Simulation summary

crystal	space group	theory	result
orthorhombic AlZr6N4	Cmcm	DFT (r2SCAN)	width of the hyperbolic range of photon energy 0.00 eV; chroma C* 4; lightness L* 76; redness a* 4; yellowness b* 1; least plasma energy over polarisations 2.31 eV
orthorhombic Ba2SrPbTe4	Pmma	r2SCAN+rVV10	volume 39.4 Å³/atom
tetragonal FeCoNi2	P4/mmm	DFT (r2SCAN)	volume 10.9 Å³/atom
orthorhombic CdV2O6	Cmce	r2SCAN+D4	formation energy -2.33 eV/atom